r2SCAN meta-GGA predicts that ordered In0.5Ga0.5N [P3m1] has an electron effective mass of 0.08 m_e.
DFT (PBE) predicts that PtNi3Ga4 [R3] has a ΔE_f of -0.46 eV atom⁻¹.